## monoclinic ReWCr₁₀ (C2/m, #12)
PET-OMat-S (machine-learned potential) results
bulk elastic modulus: 227 GPa

## monoclinic Nb₄TaTi₃Si₄ (C2/m, #12)
PET-OMat-S (machine-learned potential) results
bulk elastic modulus: 166 GPa

## Sr3In2As4 (C2/m)
PET-OMat-S (machine-learned potential) results
bulk elastic modulus: 33 GPa

## orthorhombic ordered Ga₀.₅Al₀.₅P₀.₇₅Sb₀.₂₅ (Amm2, #38)
PET-MAD-S 1.6 (machine-learned potential) results
bulk elastic modulus: 69 GPa

## tetragonal ZrGaZn₂ (I4/mmm, #139)
PBEsol results
bulk elastic modulus: 103 GPa

## Ta4W5 (P-3m1)
PBEsol results
bulk elastic modulus: 269 GPa

## rhombohedral Mg₂Pb₃S₃Se₂ (R3̄m, #166)
PBEsol results
bulk elastic modulus: 62 GPa

## monoclinic ordered HfTa₀.₅Nb₀.₅Si₀.₅Ge₀.₅ (C2/c, #15)
PET-OMat-S (machine-learned potential) results
bulk elastic modulus: 157 GPa

## Zr4AgAl3 (I4/mmm)
PBEsol results
bulk elastic modulus: 112 GPa

## orthorhombic LaZn₂GaAl (Imm2, #44)
PBEsol results
bulk elastic modulus: 83 GPa

## trigonal Cd₅HgTe₆ (P31m, #157)
SevenNet-l3i5 (machine-learned potential) results
bulk elastic modulus: 36 GPa

## tetragonal Sc₂RuCo (P4/mmm, #123)
PET-OMAD-S (machine-learned potential) results
bulk elastic modulus: 131 GPa